Computed values

At the rev-vdW-DF2 level, the reaction CHOH* → COH* + H* on Ru(10-11) (remark: this method missed its lab check) shows an activation barrier from the adsorbed reactant of 0.06 eV.

According to transition-state theory on rev-vdW-DF2//r2SCAN+rVV10, the reaction [C4H9O3P]H* + HfCl4 → [C4H9O3P]HfCl3* + HCl at a full inhibitor layer of butylphosphonic acid (bound by BuPO3H2 + OH* → PC4H10O3* + H2O; 5.6 per nm²) on Cu2O(100) with 5.6 bridging OH per nm² (a model of copper's native oxide) (1.43 nm² cell, gas at 10 Pa) (remark: not checked against measurements; from a constrained structure, not a true saddle; the final products' energy is unknown; with estimated vibrations) has a log10 of the net rate per site in s⁻¹, ignoring competing reactions (150 °C) of -50.7, a log10 of the net rate per site in s⁻¹, ignoring competing reactions (250 °C) of -41.0 and a log10 of the net rate per site in s⁻¹, ignoring competing reactions (350 °C) of -34.5.

At the HSE06 + Boltzmann transport with a constant mean free path level, ZrTi2Ga4 in I4/mmm (r2SCAN structure) (remark: not checked against measurements) shows a transverse orbital magnetoresistance Δρ/ρ (averaged over three axes, with field times mean free path at 100 T nm) of 0.81 %, a transverse orbital magnetoresistance Δρ/ρ (averaged over three axes, with field times mean free path at 1000 T nm) of 29 %, a longitudinal orbital magnetoresistance Δρ/ρ (averaged over three axes, with field times mean free path at 100 T nm) of 0.25 % and a longitudinal orbital magnetoresistance Δρ/ρ (averaged over three axes, with field times mean free path at 1000 T nm) of 8.2 %.

At the HSE06 on r2SCAN geometries level, a Zn atom (bonded to 4 O; 3.88 Å from the defect) at an O vacancy (charge +2; the missing O was bonded to 3 In; nearest metals In at 1.9 Å, In at 2.2 Å, In at 2.6 Å, In at 3.5 Å and In at 3.7 Å) in amorphous In-Ga-Zn-O (In:Ga:Zn = 10:1:1) (remark: such values missed their lab check; a learned potential made the glass; the structure isn't a minimum in HSE06; includes a lasting rearrangement of the glass) shows a quadrupole coupling C_Q of ⁶⁷Zn of 23.1 MHz.

At the RPBE on rescaled r2SCAN geometries level, the pair of off-center substitutional C atoms on Ni sites in nickel monoaluminide in Pm-3m, no. 221 (structure type CsCl, 108 sites per supercell, solutes 3.62 Å apart and their lattice sites 4.96 Å apart, 1 host neighbour in common, coordination of each C: 1 Ni, 4 Al) (remark: not checked against measurements; the lone C has another site of nearly the same energy; may include binding to the vacancy beside C) shows a binding energy (positive if they attract) of 0.008 eV.

At the ωB97M-V//ωB97X-D3(BJ) (ωB97X-V for some structures) level, the reactant complex of the gas-phase abstraction Ru(chd)(CO)3 + OH → Ru(cyclo[CH2CHCHCHCHCH])(CO)3 + H2O (doublet; chd: 1,3-cyclohexadiene) (remark: not checked against measurements) shows an enthalpy at 298 K relative to the separated reactants of -113.6 kJ/mol.

According to r²SCAN, an O atom (bonded to 2 In, 1 Ga and 1 Zn; 2.36 Å from the defect) at an O vacancy (charge 0; the missing O was bonded to 1 In, 1 Ga and 2 Zn; nearest metals Ga at 1.5 Å, Zn at 1.5 Å, In at 2.2 Å, Zn at 2.5 Å and Zn at 3.6 Å) in amorphous InGaZnO4 (cooled at 3 K/ps) (remark: such values missed their lab check; a learned potential made the glass) has a quadrupole coupling C_Q of ¹⁷O of -1.30 MHz and a field-gradient asymmetry η of 0.81.

At the r²SCAN level, an In atom (bonded to 6 O at 2.15 to 2.28 Å) in amorphous In-Ga-Zn-O (In:Ga:Zn = 3:1:2) (defect-free quenched configuration #4) (remark: such values missed their lab check, which had only other elements; a learned potential made the glass) shows a quadrupole coupling C_Q of ¹¹⁵In of 164 MHz and a field-gradient asymmetry η of 0.36.

According to PBEsol ΔSCF on r2SCAN+rVV10 geometries, a C atom (in C6H6N; bonded to H and 2 C; one of 5 alike) of the adsorbed product of the step OH* + aniline → NHPh* + H2O on hydroxylated α-Al2O3(0001), with 15.3 bridging OH per nm² (coverage 0.73 per nm²) (remark: the product may have lower forms) has a core-level C 1s binding energy (from the vacuum level of the adsorbate-free surface, calibrated to one measured line) of 288.40 eV.

According to ωB97M-V/SMD//B3LYP-D4, the aqueous cleavage of the Si-As bond of SiH2(OH)-AsH2 (a cluster model of arsenic-doped silicon) by HF (1 M etchant, 3 more waters treated explicitly, associative channel) (remark: this method missed its lab check) has a Gibbs energy of the reactant complex relative to the separated reactants (25 °C) of 25.0 kJ/mol, a Gibbs energy of the first transition state relative to the separated reactants (Si-F forms and 2 H transfers, 25 °C) of 55.6 kJ/mol, a Gibbs energy of the intermediate relative to the separated reactants (adduct, 25 °C) of 48.6 kJ/mol, a Gibbs energy of the second transition state relative to the separated reactants (Si-As breaks and 2 H transfers, 25 °C) of 57.0 kJ/mol and a Gibbs energy of the product complex relative to the separated reactants (25 °C) of -67.3 kJ/mol.

At the optB86b-vdW level, 1L-ZrSe2 on polar 1L-Ga2Se3 (α-In2Se3 type) (1×1 polar layer strained to the 1×1 ZrSe2 lattice, with its polarization and tetrahedrally coordinated side toward the overlayer) (remark: not checked against measurements; rough, as the gap is nearly or fully closed) shows an interlayer binding energy of 22.00 meV/Å² and an interlayer spacing between the facing atomic planes of 3.040 Å.

According to RPA+rSE@PBEsol//r2SCAN+rVV10, Mo(CO)6 on an a-HfO2 surface with an OH density of 6.7 nm⁻² (molecular adsorption, coverage 0.84 nm⁻²) (remark: not checked against measurements; one small patch, and a learned potential made the glass) has an adsorption energy (negative if bound) of -0.73 eV.

At the ωB97M-V/C-PCM//B3LYP-D4 level, the reaction Si(SiH3)2(OH)-SiH3 + HF2⁻ (Si-Si cleavage, aqueous, Si cluster model) (1 M etchant, 2 more waters treated explicitly, associative channel) (remark: this method missed its lab check) shows a Gibbs energy of the reactant complex relative to the separated reactants (25 °C) of 18.4 kJ/mol, a Gibbs energy of the first transition state relative to the separated reactants (Si-F forms and 2 H transfers, 25 °C) of 58.1 kJ/mol, a Gibbs energy of the first intermediate relative to the separated reactants (adduct, 25 °C) of 34.3 kJ/mol, a Gibbs energy of the second transition state relative to the separated reactants (Si-Si breaks, 25 °C) of 70.4 kJ/mol, a Gibbs energy of the second intermediate relative to the separated reactants (with the bond broken and a new group on the center, 25 °C) of 63.3 kJ/mol and a Gibbs energy of the product complex relative to the separated reactants (25 °C) of -94.7 kJ/mol.

According to harmonic transition-state theory on RPBE//rev-vdW-DF2, the reaction Al(CH3)2(Cp)* → Al(CH3)(Cp)* + CH3* on Al-terminated θ-CuAl2(001) (remark: the reactant is unbound in this method, so this means little) has a log10 of the forward rate constant in s⁻¹ (200 °C) of 13.0, a log10 of the forward rate constant in s⁻¹ (300 °C) of 13.1 and a log10 of the forward rate constant in s⁻¹ (400 °C) of 13.1.

At the optB88-vdW//rev-vdW-DF2 level, BH2OH adsorbed on W(110) (remark: the same calculation in rev-vdW-DF2 missed its lab check) shows an adsorption energy (negative if bound) of -2.18 eV and a formation energy (against BH3(g), H2O(g) and H2(g)) of -3.63 eV.

At the r2SCAN+rVV10 level, an N atom (in C4H12N, which has no bond to the surface; bonded to 2 H and 2 C; donating 2 H bonds to O) of reacted HNEt2 (turned into C4H12N (with H from the slab, with no bond to the surface)) on amorphous SiO2 with 4.1 OH per nm² (coverage 0.69 per nm²) (remark: one small patch, and a learned potential made the glass; the surface is metastable, as it has a lower form; other products may be lower) shows a shortest bond length N-H of 1.03 Å, a longest bond length N-H of 1.08 Å, a shortest bond length N-C of 1.48 Å, a longest bond length N-C of 1.49 Å, a shortest hydrogen-bond length from H to its acceptor (donated to O) of 1.54 Å and a height above the adsorbate-free surface's top heavy atom of 0.3 Å.

According to r2SCAN-D4/SMD//B3LYP-D4, the aqueous reaction HCl + Y(OH)2(OYCl2(H2O))(H2O) → YCl3(H2O) + Y(OH)3(H2O) (undissociated molecules at 1 mol/L in pure water, no explicit solvent) (remark: checked against only a few measurements) has a Gibbs energy of reaction at 25 °C of -18.1 kJ/mol.

According to r2SCAN+rVV10, bis(ethylbenzene)molybdenum adsorbed on a full inhibitor layer of butanethiol (bound by BuSH → C4H9S* + ½ H2; 5.9 per nm²) on bare Mo(110) (1.54 nm² cell) (remark: not checked against measurements; a structure isn't fully relaxed) has a molecular adsorption energy (negative if bound) of -0.47 eV.

According to PBE0-D3(BJ)//ωB97X-D3(BJ), gaseous Ru(OH)3⁺ (triplet, cation of: trihydroxoruthenium) (remark: the singlet is spin-contaminated, so the true gap is probably about twice this) has an electronic energy of the singlet relative to the triplet of 0.29 eV.

According to non-spin-polarized r2SCAN+rVV10//rev-vdW-DF2, the reaction AlH2(EtCp)* → AlH(EtCp)* + H* on CoAl(110) (remark: the same calculation in rev-vdW-DF2 missed its lab check; these minima needn't be the lowest) has a forward barrier from the local minimum just before the transition state of 0.056 eV and a reverse barrier from the local minimum just after the transition state of 0.059 eV.

According to binary-encounter-Bethe (BEB) theory on Hartree-Fock orbitals with an ωB97M-V threshold, gaseous ReI5 (name: rhenium pentaiodide) (remark: not checked against measurements; its ionization threshold is unsure; Hartree-Fock's electronic state may differ from DFT's) has an electron-impact ionization rate coefficient (Maxwellian electrons, kT = 2 eV) of 1.7e-15 m³/s, an electron-impact ionization rate coefficient (Maxwellian electrons, kT = 3 eV) of 1.2e-14 m³/s, an electron-impact ionization rate coefficient (Maxwellian electrons, kT = 5 eV) of 6.3e-14 m³/s and an electron-impact ionization rate coefficient (Maxwellian electrons, kT = 10 eV) of 2.7e-13 m³/s.

According to r2SCAN+rVV10 on rev-vdW-DF2 geometries, an ordered monolayer of the phosphonic acid C4H11O3P (R-PO(OH)2 → RPO3H* + ½ H2, R = butyl) on clean Cu(100) (packing density 5.26 molecules/nm², 2 per supercell) (remark: not checked against measurements; a proton has passed between the heads, so the equation gives their average form) has a reaction energy per molecule (from the uncoated surface and the gas, negative if favourable) of -2.27 eV.

At the PBEsol + defect scattering theory level, a missing W atom in Al5W in P6_322, no. 182 (remark: not checked against measurements; only the initial slope, as a whole at.% may add far less) shows a residual resistivity in the dilute limit (averaged over directions) of 108 μΩ cm per at.%.

At the rev-vdW-DF2 level, monolayer 1T-ZrSe2 (free-standing) containing O2_Se (remark: depends on the cell's size; the same atoms are lower as another defect; one charge is never the lowest in HSE06 (negative U); such values missed their lab check) shows a transition level above valence band (0/-1) of 0.15 eV, a transition level below conduction band (0/-1) of 0.31 eV and a transition level relative to the vacuum level (0/-1) of -5.62 eV.

At the HSE06 level, a Ga substitutional on Y in YAl3N4 in Cm, no. 8 (chemically ordered alloy) (remark: a charge may not be stable) shows an emission width at 300 K (electron capture at charge +1) of 0.61 eV.

According to B2GP-PLYP-D3(BJ)//ωB97X-D3(BJ), the gas-phase dissociative electron attachment e⁻ + AlCpH → AlCp + H⁻ (remark: not checked against measurements) has a thermochemical threshold energy at 0 K of 0.60 eV.

According to scalar-relativistic PBE0, a free pair of neutral lithium and niobium atoms (state: lowest found, energy reference: free atoms) (remark: not checked against measurements) has an interaction energy (0.35 Å apart) of 780.3 eV, an interaction energy (0.4 Å apart) of 559.4 eV, an interaction energy (0.45 Å apart) of 406.9 eV, an interaction energy (0.5 Å apart) of 301.0 eV, an interaction energy (0.6 Å apart) of 173.5 eV and an interaction energy (0.7 Å apart) of 106.3 eV.

According to r2SCAN-D4//ωB97X-D3(BJ), the unimolecular decomposition of ScH2(OH)(g) to ScH(OH)(g) and H(g) (remark: not checked against measurements) has a bond dissociation energy at 0 K of 2.96 eV.

According to dielectric-dependent r2SCAN hybrid on r2SCAN geometries, Ga_Si at a Lomer edge dislocation in elemental silicon in Fd-3m, no. 227 (Burgers vector 1/2⟨110⟩, line along ⟨110⟩, glide plane (001), core structure: 5/7 ring, one defect per 15.4 Å of line) (remark: the same calculation in r2SCAN missed its lab check; the crystal between the cell's cores is strongly sheared) has a binding energy to the dislocation (positive if they attract, charge -1) of 0.79 eV.

At the PBE0-D3(BJ)//ωB97X-D3(BJ) level, the gas-phase dissociative electron attachment e⁻ + GeCl(OEt) → Ge(OEt)⁻ + Cl (remark: not checked against measurements) shows a thermochemical threshold energy at 0 K of 3.55 eV.

According to r2SCAN+rVV10//rev-vdW-DF2, gaseous ZrC10H27N3Si in the saturated vapor over solid Zr2(C6H15NSi)2(NMe2)4 (C6H15NSi has SMILES CC(C)(C)[Si](C)(C)[N-2]) (molecular crystal, space group P21/c, Z = 2 in the primitive cell) (remark: the same calculation in rev-vdW-DF2 missed its lab check on differences between like compounds; melting and decomposition are ignored; a very soft mode may overstate the entropy and pressure) has a mole fraction (at the temperature where the vapor pressure is 1 Torr) of 1.2e-21.

At the r2SCAN+rVV10 level, a neutral O atom on N's site in clean (10-10) surface of GaN (cell cross-section 1.32 nm² parallel to the surface) (remark: the dopant has lost some of that site's bonds; the reference has a trapped carrier, so it depends on that one's depth) shows a Bader charge of the O atom (in the third atomic layer) of -1.35 e.